{"formula": "K₄Y₂Sb₂Se₇I", "sg": "Cm", "case": "well-separated dopants", "xc": "mBEEF", "theoretical largest gap near E_F [eV]": 1.338, "theoretical occupied-unoccupied gap [eV]": 1.338}
{"formula": "Ti₆ZnGa", "sg": "Pm3̄", "case": "germanium-for-gallium substitution (GeGa), substitution level 1/4", "xc": "r2SCAN", "substitutional energy [eV]": -0.39}
{"formula": "NiAuSn₃(001) surface", "sg": "P2₁/c", "case": "d_slab = 8.4 Å", "xc": "HSE06", "theoretical band gap [eV]": 0.00}
{"formula": "Sc₃Ga₄Ge₂(101̄0) surface", "sg": "P6̄2m", "case": "d_slab = 11.9 Å", "xc": "r2SCAN", "work function Φ [eV]": 3.52}